Task: estimate the r2SCAN+rVV10 result for the reaction 1/2 I2(g) → I(surface) on I adsorbed on clean Rh(100), coverage 13.9 nm⁻² (lateral cell area of 1.15 nm²) (remark: this method missed its lab check; a rebuilt layer, which a real surface needn't reach; its electronic state is in doubt; r2SCAN+rVV10's magnetism here may be an artefact).
Answer: coverage-averaged reaction energy, 0 → this coverage -1.45 eV and average reaction energy from 10.5 per nm² to this coverage -0.38 eV

Q: What does HSE06//r2SCAN+rVV10 give for the reaction O(surface) + 2 HCl(g) → 2 Cl(surface) + H2O(g) on initially bare (0001) surface of α-Al<sub>2</sub>O<sub>3</sub> after O → 2 Cl exchange at 2.9 O sites per nm² (lateral cell area of 1.37 nm²) (remark: not checked against measurements; a rebuilt layer, which a real surface needn't reach)?
A: The coverage-averaged reaction energy, 0 → this coverage is -1.61 eV and the average reaction energy from 0.7 per nm² to this coverage is -1.59 eV.

Task: estimate the r2SCAN+rVV10 result for the reaction Cl(surface) + HF(g) → F(surface) + HCl(g) on Cl-terminated Ge(100)-(2×1), one Cl per dimer atom, after substituting F for 4.7 Cl per nm² (lateral cell area of 1.28 nm²) (remark: this method missed its lab check on metals).
Answer: coverage-averaged reaction energy, 0 → this coverage 0.34 eV and average reaction energy from 3.1 per nm² to this coverage 0.34 eV

Task: estimate the HSE06//r2SCAN+rVV10 result for the reaction HCl(g) → Cl(surface) + 1/2 H2(g) on In<sub>0.5</sub>Ga<sub>0.5</sub>As(110) slab, initially bare, with Cl surface coverage of 2.7 atoms per square nanometre (lateral cell area of 1.46 nm²) (remark: r2SCAN+rVV10 missed its lab check on metals; a rebuilt layer, which a real surface needn't reach; the alloy is an ordered stand-in).
Answer: coverage-averaged reaction energy, 0 → this coverage -0.82 eV